First-principles data

the dissociation step *CH3C(C)(CH3)NH2 → *CH3C(C)CH3 + *NH2 on the (110) facet of Mo was studied in RPBE//rev-vdW-DF2 (remark: not checked against measurements), where its reaction energy with each species adsorbed separately equals -0.59 eV.

the reaction CHCCCH* → CHCCC* + H* on Ru(10-15) was studied in rev-vdW-DF2 (remark: not checked against measurements), where its reaction energy with each species adsorbed separately equals -0.04 eV.